We ran r²SCAN molecular dynamics on the recoil ejection of F from the surface of initially bare W(110), then modified (added F: 3.5 per nm²) (kick along the outward normal to the F atom, which has 2 F-W bonds to the surface and is outermost, 0.85 nm² cell at 0 K, one trajectory after a recoil of 5.498 eV) and found that its upward displacement of the F atom at 7.44 fs is 0.54 angstrom, its upward displacement of the F atom at 16.12 fs is 1.07 angstrom, its upward displacement of the F atom at 24.89 fs is 1.51 angstrom, its upward displacement of the F atom at 37.8 fs is 2.04 angstrom, its upward displacement of the F atom at 53.1 fs is 2.57 angstrom and its upward displacement of the F atom at 67.26 fs is 3.01 angstrom.

When the recoil ejection of F from the surface of Si0.5Ge0.5(100)-(2×1), with one H on each dimer atom, then modified (H replaced by F: 0.8 per nm²) (kick along the outward normal to the F atom, which has 1 F-Si bond to the surface and lies 0.06 Å below the highest atom, 1.22 nm² cell at 0 K, one trajectory after a recoil of 6.773 eV) is calculated with r²SCAN molecular dynamics, the upward displacement of the F atom at 6.77 fs is 0.53 angstrom, the upward displacement of the F atom at 14.83 fs is 1.06 angstrom, the upward displacement of the F atom at 23.83 fs is 1.54 angstrom, the upward displacement of the F atom at 35.83 fs is 2.05 angstrom, the upward displacement of the F atom at 49.33 fs is 2.53 angstrom and the upward displacement of the F atom at 64.33 fs is 3.00 angstrom.

We ran r²SCAN molecular dynamics on the recoil ejection of F from the surface of fluorinated monoclinic HfO2(001), with 7.6 bridging F per nm² (kick along the outward normal to the F atom, which has 2 F-Hf bonds to the surface and is outermost, 1.06 nm² cell at 0 K, one trajectory after a recoil of 8.735 eV) (remark: the fragment may still share charge with the slab where its flight was stopped) and found that its upward displacement of the F atom at 5.84 fs is 0.54 angstrom, its upward displacement of the F atom at 12.28 fs is 1.07 angstrom, its upward displacement of the F atom at 18.36 fs is 1.52 angstrom, its upward displacement of the F atom at 26.66 fs is 2.05 angstrom, its upward displacement of the F atom at 36.08 fs is 2.58 angstrom and its upward displacement of the F atom at 44.72 fs is 3.02 angstrom.